{"compound": "Ga2Al2BP5", "space_group": "R3m", "method": "GGA-PBEsol", "remark": "doubtful", "static dielectric constant": 11.5}
{"compound": "Fr4Na4Te3Se", "space_group": "I4mm", "method": "GGA-PBEsol", "static dielectric constant": 9.7}
{"compound": "K2NaLiTeSe", "space_group": "I212121", "method": "r²SCAN", "static dielectric constant": 10.0}
{"compound": "LiC2HO2", "space_group": "P-1", "system": "uniaxial strain ε = -1.5% along [100]", "method": "GGA-PBEsol", "static dielectric constant": 4.7}
{"compound": "LaCuO3", "space_group": "Ama2", "method": "GGA-PBEsol", "remark": "doubtful", "static dielectric constant": 14.8}
{"compound": "NaLiSeO4", "space_group": "I-4", "method": "GGA-PBEsol", "static dielectric constant": 4.8}
{"compound": "Rb2PdF3Cl", "space_group": "Amm2", "method": "r²SCAN", "static dielectric constant": 4.9}
{"compound": "alpha-PbO2-type titanium dioxide", "system": "uniaxial strain ε = +2.4% along [010]", "method": "GGA-PBEsol", "static dielectric constant": 65.7, "experiment": "unstrained TiO2 (rutile, P42/mnm): static permittivity 100 (298 K)"}